compound, system, functional, remark, molecular Bader charge [e], intramolecular bond distance [Å], maximum displacement d_max of any glass atom [Å], energy cost of deforming the glass [eV]
GeS2 glass, "one Cl2 molecule, at the transition state in the bottleneck of one simulation cell, centered 1.77 Å from the nearest atom of the unperturbed glass, shortest contact Cl···S 3.04 Å", r2SCAN+rVV10, "a learned potential made the glass; for the intact gas, which may also react with the glass; the gas reacts beyond the saddle; the barrier is only a lower bound for its path", -0.06, 1.994, 1.53, 0.82